Relaxed structures from a DFT study of interstitial C near the interface of nitrided SiO2 on 4H-SiC(11-20)

They can include metastable forms and reference structures, such as a clean host or a free molecule. Learned potentials proposed many of the starting structures, and made any amorphous part.

A periodic cell (C69H4N12O60Si107, charge -2), relaxed in r2SCAN:
252
Lattice="10.6618 0 0 0 10.0772 0 0.2082 1.0451 27.3764" pbc="T T T"
C 2.702 2.131 0.508
Si 2.611 0.204 0.561
Si 0.944 2.888 0.63
Si 9.945 5.378 0.694
Si 6.19 7.792 0.748
C 6.306 9.666 0.705
Si 8.006 0.39 0.75
Si 6.257 2.853 0.805
N 0.873 4.643 0.837
Si 4.575 5.292 0.843
Si 0.928 7.828 0.762
N 0.995 9.597 0.821
N 7.85 2.145 0.912
N 6.196 4.604 0.914
N 4.595 7.05 0.931
N 10.007 7.127 0.869
C 0.054 2.12 2.121
C 8.935 4.66 2.116
C 7.245 7.157 2.126
C 3.576 9.744 2.063
C 8.982 9.684 2.146
Si 0.082 0.229 2.162
Si 5.378 0.236 2.206
C 5.345 2.105 2.238
Si 3.563 2.681 2.177
Si 8.923 2.773 2.179
C 3.543 4.537 2.199
Si 1.827 5.253 2.203
Si 7.136 5.265 2.243
C 1.864 7.139 2.193
Si 8.983 7.787 2.163
Si 3.594 7.865 2.171
Si 2.709 0.22 3.704
Si 8.114 0.227 3.734
C 2.679 2.098 3.722
C 8.14 2.091 3.748
Si 0.923 2.753 3.718
C 0.923 4.643 3.742
Si 9.813 5.28 3.726
C 9.84 7.181 3.742
Si 0.965 7.774 3.746
Si 6.302 7.764 3.742
C 0.939 9.672 3.735
C 6.344 9.717 3.729
Si 6.342 2.632 3.763
C 6.41 4.422 3.756
Si 4.563 4.891 3.764
C 4.376 7.728 3.761
C 5.093 6.467 3.874
Si 7.104 5.299 5.24
Si 0.072 0.24 5.28
Si 5.393 0.216 5.263
C 0.065 2.136 5.284
C 5.381 2.097 5.295
Si 3.575 2.678 5.298
Si 8.951 2.771 5.279
C 3.55 4.52 5.307
C 8.932 4.657 5.276
Si 1.833 5.252 5.272
C 1.828 7.158 5.301
C 7.248 7.201 5.307
Si 8.98 7.802 5.295
Si 3.557 7.927 5.313
C 8.975 9.684 5.289
C 3.566 9.791 5.323
Si 4.495 5.296 6.735
Si 2.7 0.272 6.849
C 8.047 2.137 6.823
Si 0.938 2.77 6.82
Si 6.265 2.767 6.8
C 0.933 4.65 6.828
C 6.261 4.654 6.814
Si 9.825 5.283 6.8
C 4.489 7.196 6.801
C 9.851 7.171 6.842
Si 0.95 7.788 6.823
Si 6.287 7.794 6.779
C 0.942 9.681 6.841
C 6.278 9.68 6.816
Si 8.053 10.316 6.801
C 2.692 2.133 6.871
C 3.612 4.666 8.344
Si 1.835 5.281 8.342
Si 7.151 5.283 8.332
Si 3.62 7.802 8.346
Si 8.937 7.795 8.343
Si 5.384 10.323 8.333
C 5.376 2.142 8.354
C 10.702 2.135 8.365
Si 3.603 2.781 8.36
Si 8.928 2.763 8.353
C 8.929 4.649 8.355
C 1.846 7.175 8.363
C 7.162 7.173 8.35
C 3.608 9.692 8.376
C 8.937 9.687 8.362
Si 10.71 10.317 8.362
C 2.708 2.143 9.92
C 8.036 2.138 9.91
Si 0.928 2.759 9.892
Si 6.26 2.768 9.875
C 0.935 4.647 9.894
C 6.269 4.655 9.893
Si 4.496 5.288 9.869
Si 9.819 5.278 9.879
C 4.511 7.183 9.904
C 9.837 7.174 9.89
Si 0.956 7.797 9.879
Si 6.285 7.802 9.87
C 0.945 9.688 9.926
C 6.275 9.692 9.881
Si 2.722 10.323 9.902
Si 8.05 10.321 9.886
C 10.699 2.133 11.442
C 5.378 2.152 11.423
Si 3.589 2.772 11.445
Si 8.915 2.75 11.448
C 8.921 4.644 11.442
C 3.617 4.664 11.429
Si 1.831 5.271 11.412
Si 7.147 5.29 11.418
C 1.848 7.179 11.416
C 7.176 7.186 11.415
Si 3.629 7.803 11.433
Si 8.963 7.802 11.412
C 8.938 9.695 11.441
Si 5.396 10.327 11.4
C 3.608 9.7 11.46
Si 10.714 10.313 11.463
Si 9.841 5.287 12.942
C 2.661 2.148 13.041
C 8.015 2.129 13.039
Si 0.886 2.726 13
Si 6.246 2.775 12.968
C 0.928 4.63 12.973
C 6.263 4.665 13.011
Si 4.478 5.294 12.98
C 4.553 7.176 13.015
C 9.887 7.174 12.956
Si 0.995 7.792 12.962
Si 6.318 7.801 12.963
C 6.291 9.697 12.951
Si 2.704 10.34 12.997
Si 8.068 10.301 12.998
C 0.949 9.68 13.08
N 2.01 7.111 14.242
N 10.572 2.01 14.328
N 5.222 2.148 14.259
N 3.491 4.631 14.312
N 7.32 7.144 14.276
Si 1.879 5.374 14.397
Si 7.238 5.384 14.448
Si 8.935 7.82 14.426
N 9.006 9.583 14.35
Si 5.344 10.461 14.359
Si 8.986 2.768 14.526
Si 3.639 2.878 14.456
C 8.994 4.672 14.54
Si 3.587 7.825 14.468
C 3.648 9.69 14.482
Si 10.594 10.334 14.552
H 3.14 10.045 15.388
O 6.339 10.123 15.583
O 0.917 5.159 15.726
O 9.638 7.115 15.748
H 8.411 2.281 15.802
O 6.461 4.939 15.804
Si 9.976 5.503 15.9
O 4.173 7.329 15.91
O 3.142 2.529 15.995
O 0.432 9.909 16.084
O 4.15 4.693 17.131
Si 5.735 5.058 17.217
Si 6.391 10.022 17.158
Si 3.331 3.329 17.404
O 9.542 5.059 17.403
Si 4.633 7.602 17.427
O 5.138 9.124 17.634
O 7.772 9.344 17.587
Si 0.525 9.982 17.71
O 6.41 1.415 17.78
O 5.835 6.57 17.768
O 0.391 1.451 18.138
O 1.9 3.586 18.083
O 6.402 4.006 18.244
O 1.948 9.438 18.262
O 4.216 2.511 18.503
O 3.427 7.345 18.473
O 10.075 9.156 18.575
Si 5.824 2.573 18.71
Si 0.948 2.671 19.02
Si 9.875 5.034 18.98
Si 8.519 9.289 19.01
O 0.434 6.058 19.309
Si 2.74 8.521 19.341
O 10.324 3.551 19.447
O 7.878 8.03 19.791
O 8.618 5.503 19.898
O 8.257 10.597 19.94
O 3.927 9.344 20.058
O 6.3 2.343 20.22
O 1.821 2.171 20.28
O 1.781 7.919 20.501
Si 0.652 6.798 20.741
Si 8.425 6.872 20.767
Si 7.2 1.218 20.963
O 9.892 7.423 21.215
O 6.135 10.161 21.445
Si 4.55 9.79 21.479
Si 2.344 1.852 21.765
O 3.738 1.05 21.853
O 1.018 5.719 21.893
O 7.457 6.627 22.022
O 8.054 1.975 22.11
O 1.161 0.994 22.469
O 4.305 8.577 22.511
O 2.646 3.189 22.627
O 9.678 4.12 22.642
O 6.998 4.225 22.921
Si 8.321 3.284 23.044
Si 10.829 5.168 23.171
Si 6.834 5.801 23.293
O 5.295 6.309 23.531
Si 4.935 7.886 23.836
O 10.154 6.383 23.958
O 6.39 8.534 24.033
Si 1.015 10.858 24.075
Si 2.324 3.418 24.207
O 1.2 4.564 24.239
O 10.124 10.742 24.427
O 1.906 9.598 24.496
O 8.569 2.79 24.565
O 7.686 5.982 24.658
O 1.649 2.079 24.807
O 7.548 10.525 24.985
O 3.612 3.789 25.076
Si 9.087 6.668 25.132
O 3.987 8.227 25.101
O 8.86 8.264 25.052
Si 8.877 1.333 25.205
Si 7.401 8.939 25.213
Si 2.838 9.18 25.763
Si 4.045 4.032 26.63
O 9.539 6.112 26.569
O 6.84 8.399 26.606
O 3.379 10.506 26.57
O 9.151 1.312 26.778
O 5.593 3.493 26.826
H 0.389 3.619 26.779
O 1.869 8.368 26.76
O 4.12 5.655 26.854
H 5.968 11.059 27.196

A periodic cell (C69H4N12O60Si107, charge -2), relaxed in r2SCAN:
252
Lattice="10.6618 0 0 0 10.0772 0 0.2082 1.0451 27.3764" pbc="T T T"
C 2.769 2.078 0.503
Si 2.678 0.161 0.578
Si 1.03 2.863 0.63
Si 8.062 0.375 0.711
Si 6.326 2.826 0.703
N 6.302 4.597 0.71
Si 4.661 5.259 0.659
Si 10.079 5.363 0.678
Si 6.234 7.791 0.685
C 6.36 9.645 0.651
N 7.92 2.127 0.845
Si 0.991 7.821 0.786
N 1.049 9.582 0.838
N 1.009 4.629 0.853
N 4.662 7.021 0.885
N 10.069 7.118 0.884
Si 7.259 5.253 2.037
Si 5.421 0.219 2.143
C 5.418 2.047 2.12
C 0.09 2.12 2.109
Si 8.952 2.761 2.147
C 3.741 4.555 2.068
C 9.027 4.654 2.052
C 7.24 7.155 2.111
C 3.653 9.64 2.102
C 9.005 9.681 2.135
Si 0.116 0.233 2.157
Si 3.696 2.722 2.188
Si 1.951 5.244 2.235
C 1.919 7.132 2.233
Si 3.68 7.729 2.212
Si 9.014 7.782 2.159
C 4.759 4.352 3.256
C 6.388 4.524 3.441
Si 6.262 2.731 3.65
Si 2.746 0.243 3.692
Si 8.107 0.248 3.714
C 2.725 2.135 3.69
C 8.105 2.116 3.71
Si 0.954 2.761 3.709
Si 9.822 5.274 3.711
C 9.846 7.18 3.736
Si 6.317 7.821 3.726
C 0.965 9.69 3.73
C 6.319 9.703 3.702
C 0.965 4.654 3.755
C 4.507 7.302 3.813
Si 0.972 7.795 3.753
Si 4.623 5.571 4.471
Si 8.928 2.786 5.245
Si 3.64 2.855 5.202
C 8.861 4.668 5.229
Si 6.899 5.313 5.202
Si 0.07 0.258 5.269
Si 5.407 0.276 5.25
C 0.059 2.15 5.261
C 5.41 2.166 5.257
Si 1.749 5.303 5.348
C 1.82 7.206 5.31
C 7.178 7.203 5.265
Si 8.949 7.796 5.271
Si 3.592 7.888 5.324
C 8.963 9.687 5.269
C 3.611 9.751 5.28
C 3.414 4.683 5.555
Si 2.715 0.3 6.815
C 8.056 2.144 6.812
C 2.719 2.177 6.808
Si 0.937 2.786 6.803
Si 6.277 2.772 6.809
Si 9.746 5.283 6.793
C 9.814 7.184 6.826
Si 0.926 7.82 6.827
Si 6.275 7.813 6.799
C 0.943 9.71 6.832
C 6.278 9.704 6.806
Si 8.059 10.332 6.796
C 6.265 4.625 6.886
C 0.844 4.669 6.862
Si 4.495 5.304 6.899
C 4.491 7.213 6.862
Si 8.924 2.774 8.348
Si 8.928 7.807 8.347
Si 5.378 10.337 8.336
C 5.368 2.146 8.353
C 10.704 2.15 8.362
Si 3.592 2.789 8.354
C 3.582 4.671 8.444
C 8.909 4.66 8.375
Si 1.801 5.29 8.363
Si 7.146 5.277 8.368
C 1.822 7.19 8.366
C 7.156 7.181 8.355
Si 3.597 7.826 8.376
C 3.597 9.714 8.369
C 8.936 9.698 8.358
Si 10.71 10.338 8.362
C 8.03 2.148 9.909
C 2.699 2.152 9.923
Si 0.92 2.77 9.897
Si 6.249 2.78 9.877
C 0.917 4.657 9.918
C 6.25 4.668 9.927
Si 4.477 5.295 9.932
Si 9.806 5.286 9.891
C 4.496 7.195 9.926
C 9.825 7.183 9.895
Si 0.941 7.807 9.889
Si 6.274 7.811 9.879
C 0.937 9.698 9.928
C 6.268 9.7 9.882
Si 2.712 10.338 9.905
Si 8.044 10.332 9.886
C 10.691 2.141 11.448
C 5.369 2.16 11.428
Si 1.818 5.278 11.434
Si 7.134 5.297 11.44
C 1.836 7.187 11.426
C 7.166 7.195 11.425
Si 8.952 7.81 11.419
C 8.929 9.703 11.444
Si 5.387 10.336 11.404
Si 3.579 2.78 11.455
Si 8.906 2.759 11.451
C 3.602 4.67 11.477
C 8.908 4.653 11.455
Si 3.618 7.814 11.451
C 3.599 9.711 11.465
Si 10.706 10.322 11.466
C 8.006 2.136 13.044
Si 0.877 2.732 13.009
Si 6.237 2.782 12.976
C 0.916 4.636 12.991
C 6.252 4.672 13.034
Si 4.466 5.299 13.014
Si 9.831 5.292 12.954
C 4.543 7.183 13.029
C 9.877 7.18 12.965
Si 0.985 7.798 12.973
Si 6.308 7.808 12.974
C 6.282 9.703 12.956
Si 2.695 10.348 13.004
Si 8.059 10.308 13.003
C 2.652 2.154 13.052
C 0.941 9.686 13.082
N 10.562 2.013 14.335
N 5.214 2.153 14.267
N 3.48 4.636 14.345
N 2.001 7.117 14.254
N 7.31 7.149 14.288
Si 1.869 5.379 14.417
Si 8.925 7.825 14.435
N 8.997 9.588 14.355
Si 5.337 10.466 14.366
Si 8.976 2.772 14.532
Si 3.63 2.881 14.47
Si 7.231 5.389 14.464
Si 3.579 7.831 14.478
C 3.64 9.696 14.49
C 8.985 4.676 14.55
Si 10.588 10.337 14.553
H 3.131 10.055 15.394
O 6.336 10.127 15.587
O 0.907 5.166 15.745
H 8.4 2.284 15.806
O 6.464 4.938 15.824
O 9.626 7.117 15.758
Si 9.965 5.505 15.911
O 4.178 7.326 15.911
O 3.145 2.519 16.01
O 0.438 9.898 16.078
O 4.156 4.684 17.153
Si 5.74 5.052 17.237
Si 6.395 10.016 17.162
Si 3.34 3.317 17.419
O 9.532 5.05 17.411
Si 4.637 7.598 17.427
O 5.139 9.12 17.636
O 7.771 9.324 17.588
Si 0.53 9.972 17.703
O 6.426 1.407 17.79
O 5.836 6.567 17.782
O 0.38 1.443 18.12
O 1.909 3.571 18.098
O 6.409 4 18.262
O 1.956 9.444 18.266
O 4.229 2.497 18.515
O 3.422 7.338 18.462
O 10.084 9.138 18.563
Si 5.837 2.562 18.721
Si 0.949 2.647 19.016
Si 9.885 5.018 18.982
Si 8.531 9.271 19.005
O 0.445 6.045 19.298
Si 2.748 8.515 19.336
O 10.335 3.536 19.451
O 7.9 8.013 19.799
O 8.634 5.485 19.91
O 8.276 10.583 19.933
O 3.949 9.316 20.057
O 6.317 2.327 20.23
O 1.818 2.109 20.263
O 1.794 7.909 20.496
Si 0.675 6.779 20.73
Si 8.451 6.857 20.776
Si 7.223 1.198 20.961
O 9.92 7.403 21.218
O 6.164 10.134 21.441
Si 4.58 9.76 21.475
Si 2.359 1.795 21.743
O 3.771 1.026 21.84
O 1.058 5.69 21.868
O 7.494 6.611 22.038
O 8.083 1.951 22.107
O 1.205 0.903 22.449
O 4.34 8.547 22.51
O 2.63 3.141 22.596
O 9.724 4.087 22.628
O 7.048 4.204 22.935
Si 8.367 3.257 23.04
Si 0.215 5.137 23.149
Si 6.886 5.779 23.312
O 5.345 6.28 23.55
Si 4.978 7.859 23.833
O 10.206 6.362 23.924
O 6.436 8.508 24.012
Si 1.043 10.795 24.055
Si 2.337 3.362 24.182
O 1.244 4.538 24.226
O 10.148 10.678 24.384
O 1.937 9.55 24.515
O 8.631 2.757 24.556
O 7.754 5.96 24.67
O 1.641 2.034 24.779
O 3.645 3.686 25.033
O 8.923 8.246 25.021
O 7.587 10.5 24.969
Si 9.164 6.651 25.117
O 4.041 8.206 25.106
Si 8.928 1.294 25.181
Si 7.461 8.911 25.177
Si 2.886 9.148 25.774
O 9.677 6.121 26.544
Si 4.086 3.96 26.582
O 6.916 8.356 26.575
O 3.434 10.469 26.578
O 5.646 3.443 26.742
O 4.167 5.605 26.708
O 9.218 1.255 26.752
H 0.453 3.649 26.78
O 1.932 8.341 26.792
H 6.021 11.062 27.152

A periodic cell (C69H4N12O60Si107, charge -1, net moment 1 μB), relaxed in r2SCAN:
252
Lattice="10.6618 0 0 0 10.0772 0 0.2082 1.0451 27.3764" pbc="T T T"
C 2.95 1.961 0.525
Si 2.705 0.117 0.565
Si 9.69 5.495 0.644
Si 8.06 0.391 0.731
Si 4.73 5.206 0.734
Si 6.203 7.786 0.708
Si 0.849 7.891 0.747
C 6.348 9.649 0.697
Si 6.38 2.819 0.775
Si 1.278 3.134 0.767
N 0.539 4.828 0.758
N 1.024 9.638 0.822
N 7.965 2.142 0.893
N 6.354 4.58 0.866
N 4.637 6.968 0.897
N 9.885 7.246 0.873
C 2.559 4.275 1.823
Si 0.129 0.309 2.144
C 0.136 2.197 2.114
C 3.655 9.594 2.132
Si 5.435 0.197 2.204
C 5.499 2.039 2.245
Si 3.732 2.596 2.166
Si 8.996 2.806 2.164
C 3.942 4.431 2.201
C 8.885 4.7 2.185
Si 7.159 5.276 2.246
Si 1.353 5.439 2.157
C 1.801 7.222 2.211
C 7.189 7.172 2.176
Si 3.633 7.689 2.195
Si 8.947 7.857 2.21
C 8.997 9.744 2.177
Si 2.748 0.203 3.705
Si 8.099 0.269 3.743
C 2.756 2.098 3.718
Si 0.973 2.792 3.696
Si 6.288 7.782 3.747
C 0.951 9.722 3.742
C 8.125 2.163 3.758
Si 6.327 2.743 3.76
C 6.306 4.643 3.801
C 0.822 4.693 3.813
Si 4.534 5.231 3.77
Si 9.746 5.308 3.782
C 4.506 7.137 3.77
C 9.809 7.213 3.768
Si 0.935 7.845 3.763
C 6.319 9.663 3.755
Si 5.411 0.231 5.274
Si 0.08 0.269 5.282
C 5.411 2.128 5.293
C 0.088 2.157 5.279
Si 3.624 2.741 5.258
Si 8.971 2.772 5.297
C 3.584 4.635 5.284
C 8.912 4.659 5.33
Si 1.804 5.296 5.275
Si 7.158 5.277 5.323
C 1.835 7.191 5.29
C 7.171 7.171 5.298
Si 3.621 7.788 5.287
Si 8.943 7.817 5.301
C 3.633 9.673 5.273
C 8.963 9.704 5.295
C 2.736 2.133 6.823
C 8.064 2.142 6.84
Si 0.96 2.767 6.816
Si 6.282 2.759 6.826
C 0.947 4.657 6.838
Si 4.483 5.272 6.823
Si 9.833 5.287 6.835
C 4.502 7.169 6.837
C 9.838 7.183 6.837
Si 0.953 7.808 6.824
Si 6.279 7.798 6.822
C 0.958 9.695 6.834
C 6.288 9.686 6.827
Si 2.737 10.317 6.811
Si 8.066 10.327 6.825
C 6.259 4.647 6.85
C 0.064 2.14 8.366
C 5.39 2.136 8.366
Si 3.613 2.759 8.363
Si 8.947 2.762 8.373
C 3.605 4.648 8.373
C 8.94 4.651 8.378
Si 1.832 5.281 8.364
Si 7.162 5.282 8.369
C 1.842 7.178 8.364
C 7.174 7.176 8.361
Si 3.618 7.8 8.366
Si 8.951 7.802 8.364
C 3.619 9.689 8.368
C 8.953 9.691 8.371
Si 0.069 10.323 8.371
Si 5.396 10.32 8.353
C 2.719 2.136 9.919
C 8.05 2.138 9.921
Si 0.939 2.756 9.906
Si 6.273 2.763 9.895
C 0.942 4.646 9.909
C 6.276 4.652 9.912
Si 4.501 5.281 9.899
Si 9.827 5.277 9.909
C 4.514 7.179 9.913
C 9.844 7.173 9.902
Si 0.961 7.798 9.895
Si 6.291 7.802 9.891
C 0.954 9.687 9.93
C 6.286 9.689 9.89
Si 2.731 10.317 9.909
Si 8.063 10.321 9.903
C 5.388 2.149 11.432
C 10.71 2.131 11.449
C 3.623 4.658 11.444
Si 1.837 5.269 11.433
Si 7.155 5.287 11.444
C 1.854 7.176 11.424
C 7.183 7.183 11.427
Si 8.97 7.801 11.431
Si 5.404 10.324 11.415
Si 8.925 2.748 11.467
Si 3.598 2.766 11.457
C 8.928 4.642 11.459
Si 3.635 7.8 11.452
C 3.617 9.697 11.463
C 8.946 9.693 11.451
Si 10.724 10.311 11.476
C 2.67 2.145 13.044
Si 0.895 2.723 13.014
Si 6.255 2.772 12.985
C 0.935 4.627 12.985
C 6.27 4.662 13.027
Si 4.485 5.29 13.001
Si 9.848 5.284 12.964
C 4.558 7.173 13.025
C 9.893 7.171 12.967
Si 1 7.79 12.977
Si 6.324 7.798 12.981
C 6.297 9.693 12.958
Si 2.709 10.337 13.007
Si 8.074 10.299 13.014
C 8.023 2.127 13.05
C 0.955 9.678 13.083
N 2.017 7.107 14.248
N 10.58 2.006 14.332
N 5.227 2.143 14.266
N 3.496 4.627 14.32
N 7.327 7.139 14.287
Si 1.886 5.372 14.415
Si 8.941 7.818 14.443
N 9.013 9.58 14.356
Si 5.347 10.456 14.37
Si 8.996 2.765 14.543
Si 3.644 2.874 14.471
Si 7.245 5.379 14.472
Si 3.593 7.822 14.486
C 3.652 9.687 14.487
C 9.002 4.669 14.554
Si 10.602 10.33 14.564
H 3.143 10.045 15.392
O 6.343 10.108 15.583
O 0.924 5.156 15.737
H 8.419 2.272 15.814
O 6.468 4.924 15.819
O 9.647 7.111 15.758
Si 9.984 5.5 15.921
O 4.179 7.323 15.92
O 3.14 2.52 15.999
O 0.445 9.895 16.082
O 4.154 4.677 17.132
Si 5.738 5.04 17.236
Si 6.397 10.012 17.163
Si 3.329 3.318 17.415
O 9.546 5.05 17.414
Si 4.639 7.588 17.444
O 5.151 9.108 17.642
O 7.79 9.348 17.567
Si 0.536 9.964 17.713
O 6.406 1.409 17.771
O 5.84 6.555 17.776
O 0.408 1.435 18.131
O 1.895 3.579 18.083
O 6.399 3.989 18.263
O 1.954 9.409 18.253
O 4.211 2.494 18.508
O 3.43 7.322 18.482
O 10.083 9.141 18.569
Si 5.819 2.552 18.721
Si 0.95 2.656 19.022
Si 9.871 5.007 18.995
Si 8.526 9.273 18.996
O 0.427 6.025 19.342
Si 2.731 8.496 19.349
O 10.314 3.519 19.444
O 7.88 7.998 19.742
O 8.604 5.469 19.899
O 8.251 10.565 19.943
O 3.919 9.326 20.053
O 6.29 2.301 20.227
O 1.824 2.168 20.281
O 1.761 7.903 20.504
Si 8.403 6.852 20.742
Si 0.634 6.782 20.767
Si 7.193 1.178 20.97
O 9.862 7.397 21.227
Si 4.536 9.774 21.476
O 6.13 10.116 21.455
O 3.752 1.052 21.836
Si 2.352 1.843 21.764
O 1.003 5.727 21.939
O 7.39 6.629 21.965
O 8.052 1.939 22.113
O 1.174 0.97 22.459
O 4.228 8.573 22.508
O 2.652 3.168 22.64
O 9.687 4.083 22.657
O 6.984 4.201 22.847
Si 8.309 3.265 23.027
Si 10.834 5.129 23.209
Si 6.761 5.771 23.205
O 5.224 6.279 23.449
Si 4.836 7.836 23.813
O 10.127 6.3 24.037
O 6.248 8.544 24.078
Si 0.996 10.844 24.06
Si 2.346 3.377 24.227
O 1.241 4.543 24.255
O 10.094 10.75 24.382
O 1.85 9.563 24.502
O 8.523 2.789 24.564
O 7.58 5.976 24.58
O 1.648 2.041 24.812
O 8.78 8.267 24.875
O 7.504 10.533 24.976
O 3.671 3.68 25.08
Si 8.958 6.673 25.067
O 3.863 8.085 25.085
Si 8.852 1.327 25.175
Si 7.348 8.947 25.162
Si 2.771 9.098 25.752
Si 4.176 3.883 26.616
O 9.195 6.235 26.588
O 6.913 8.379 26.605
O 3.408 10.36 26.59
O 9.162 1.265 26.748
O 5.766 3.448 26.783
H 0.876 3.808 26.829
O 4.233 5.533 26.817
O 1.765 8.355 26.772
H 6.003 11.07 27.204
